Task: estimate the r2SCAN-D4//ωB97X-D3(BJ) result for the gas-phase electron–NiFCl collision process yielding the NiF⁺ fragment ion, a neutral Cl atom and 2 free electrons (remark: not checked against measurements).
Answer: 0 K thermochemical threshold energy 13.68 eV